Simulation summary

| formula | case | theory | monoclinic angle β [°] | cell volume normalized per cation site [Å^3] |
|---|---|---|---|---|
| monoclinic (P21/c) Hf0.5Zr0.5O2 with La on 3.12% of the cation sites, Gd on 3.12% of the cation sites and compensating vacancies on 1.56% of the O sites | stress-free, one quasi-random Hf15Zr15LaGdO63 cell | r2SCAN+rVV10 | 98.9 | 35.13 |